Calculated properties

compound & space group & case & functional & remark & formation energy E$_f$ [eV] \\
\hline
In$_6$NPAs$_4$ & Pm & neutral Cu interstitial, vs. pure elements, 24 atoms/cell & r2SCAN & - & 0.99 \\
TaW$_3$S$_2$Se$_6$ & P$\bar{6}$m2 & neutral antisite Se on the S sublattice, vs. pure elements, 48 atoms/cell & PET-OMAD-S (machine-learned potential) & doubtful: it includes the strain energy of another functional's geometry & 0.35 \\